{"formula": "CoIn", "sg": "P6/mmm", "case": "Zn(In) (site 2 of 2), substituted fraction x = 1/18", "xc": "PBEsol", "energy of substitution [eV]": 0.18}
{"formula": "YPt5Pd2", "sg": "Pbam", "case": "Cu substituting for Pd, 1 in 8", "xc": "r²SCAN+SOC", "remark": "doubtful: it includes the strain energy of another functional's geometry", "energy of substitution [eV]": 0.08}
{"formula": "ordered Hf₀.₅Ti₀.₅B₂", "sg": "I-4m2", "case": "Ag(Ti), substituted fraction x = 1/9", "xc": "PET-OMat-S (machine-learned potential)", "energy of substitution [eV]": 6.15}
{"formula": "ordered In₀.₂₅Al₀.₇₅P₀.₂₅As₀.₇₅", "sg": "Pmm2", "case": "Mg(In), substituted fraction x = 1/4", "xc": "MACE-MPA-0 (machine-learned potential)", "energy of substitution [eV]": -0.37}
{"formula": "Mg₂CdTe₃", "sg": "Cc", "case": "I(Te) (site 1 of 3), substituted fraction x = 1/18", "xc": "PBEsol", "remark": "doubtful", "energy of substitution [eV]": 0.87}
{"formula": "ordered ZnSn₀.₅Ge₀.₅N₂", "sg": "I-4", "case": "Al(Zn) (site 1 of 2), substituted fraction x = 1/8", "xc": "OFR2", "remark": "doubtful: it includes the strain energy of another functional's geometry", "energy of substitution [eV]": -1.47}
{"formula": "Pb7S3Se4", "sg": "Cm", "case": "As substituting for Se (site 1 of 4), 1 in 12", "xc": "vdW-DF-C09", "remark": "doubtful: it includes the strain energy of another functional's geometry", "energy of substitution [eV]": 1.79}
{"formula": "Ti3Ni4As4", "sg": "I-42m", "case": "Sn substituting for As (site 2 of 2), 1 in 12", "xc": "r2SCAN", "energy of substitution [eV]": 1.64}
{"formula": "Cs₂PbCrCl₆", "sg": "I4/m", "case": "Sn(Pb), substituted fraction x = 1/4", "xc": "r2SCAN", "remark": "doubtful: it includes the strain energy of another functional's geometry", "energy of substitution [eV]": 0.67}
{"formula": "Hf₂Si", "sg": "I4/mcm", "case": "Ga(Hf), substituted fraction x = 1/16", "xc": "r2SCAN", "energy of substitution [eV]": 1.88}
{"formula": "tausonite (SrTiO₃)", "case": "Si(Ti), substituted fraction x = 1/8", "xc": "PBEsol", "energy of substitution [eV]": 1.63}
{"formula": "Sc₅BiTe₄", "sg": "C2/m", "case": "P(Te) (site 1 of 2), substituted fraction x = 1/12", "xc": "r²SCAN+SOC", "remark": "doubtful: it includes the strain energy of another functional's geometry", "energy of substitution [eV]": -1.68}